Q: What does ωB97M-V/SMD//B3LYP-D4 with no outer waters give for [Ga(C2H3N3)2(OH)(H2O)3]²⁺ dissolved in water (octahedral, singlet, ligand bound by 2 ring N, protonated at ring N ×2; ligand, in any protonation state: 1,2,4-triazole)?
A: The partial charge on Ga from IAO population analysis is 1.28 e, the mean intrinsic atomic orbital charge per 1,2,4-triazole ligand is 0.36 e, the partial charge on the hydroxide ligand from intrinsic atomic orbital analysis is -0.55 e, the IAO group charge averaged over the water ligands is 0.19 e and the most positive IAO partial charge among the hydrogen atoms is 0.444 e.